Computed values

CoB [Pnma], (100) surface, 5.1 Å film by GGA-PBEsol → E_surf 3.48 J/m^2
Zn2AsBr [No. 160], (11-20) facet, slab thickness = 10.1 Å by DFT-LDA → E_surf 0.33 J/m^2